a-SiO₂ with a surface OH coverage of 4.1 per nm², HfCl4 adsorbed on a full inhibitor layer of HCOOH (bound by HCOOH + OH* → CHO2* + H2O; 4.1 per nm²), lateral cell area: 1.45 nm² by transition-state theory on r2SCAN+rVV10 (remark: not checked against measurements; one patch of a glass that a learned potential made; the slab has a lower form; with estimated vibrations) => Arrhenius activation energy for molecular desorption (250 °C) 1.30 eV, log10 of the pre-exponential factor for molecular desorption in s⁻¹ at 250 °C 18.0, common logarithm of k_des in s⁻¹ for the molecularly adsorbed species leaving intact at 150 °C 2.5, common logarithm of k_des in s⁻¹ for the molecularly adsorbed species leaving intact at 250 °C 5.5, common logarithm of k_des in s⁻¹ for the molecularly adsorbed species leaving intact at 350 °C 7.5